First-principles data

[r2SCAN+D3(BJ)] BeCdO2 (No. 31) (remark: without LO-TO splitting): highest zone-center phonon = 862 cm-1